DFT-PBEsol run on beta-Li3N (P63/mmc), +1.5% shear strain between [11-20] and [1-100] finished: average electron effective mass = 0.33 m_0